{"formula": "CsGaGe2O6", "sg": "C2221", "xc": "r²SCAN", "volumetric mass density [g cm⁻³]": 4.12, "cohesive energy (E_coh) [eV/atom]": 4.76}
{"formula": "KCuZnTe₂", "sg": "Cm", "xc": "r2SCAN+rVV10", "E_form [eV/atom]": -0.62}
{"formula": "AlGeSe", "sg": "R-3m", "case": "gap: own, wavelength: 589, thickness: 500", "xc": "r2SCAN with independent particles and r2SCAN's gap, at 589 nm", "589 nm refractive index": 3.25, "birefringence Δn at 589 nm": 0.213}
{"formula": "chalcostibite CuSbS₂", "lab value": "density = 4.95 g/cm³ (chalcostibite)", "xc": "r2SCAN+D4", "volumetric mass density [g cm⁻³]": 5.03, "E_hull (compound itself excluded from the hull) [meV per atom]": 3}